Simulation summary

[r²SCAN-D4//ωB97X-D3(BJ)] product complex of the gas-phase silylation Rh(cod)Cp + SiH4 → Rh(SiH3)(cod) + CpH, singlet; cod: 1,5-cyclooctadiene (remark: not checked against measurements): H(298 K) − ΣH(free reactants, 298 K) = 31.0 kJ mol⁻¹
[ωB97M(2)//PBE0-D3(BJ)] the gas-phase reaction CH3C(CH2)NCCH2 → CH2CCH2 + CH2CNH (remark: not checked against measurements): ΔH_rxn at 298 K = 140.0 kJ mol⁻¹
[rev-vdW-DF2] reaction MoF₆* + Zn* → MoF₅* + ZnF* on the Mo(110) surface (remark: this method puts whole depositions too far uphill; an adsorbed state has a lower form, perhaps behind a barrier): reaction energy at infinite separation of the adsorbed species = -1.56 eV
[r2SCAN meta-GGA] 4H-SiC (P6₃mc), O_C center, 4H polytype, charge 0, on the C site with 4 Si at 1.89 Å, atom: O with 2 Si at 1.68 Å, part of the defect: net Bader charge on O in the ground state = -1.66 e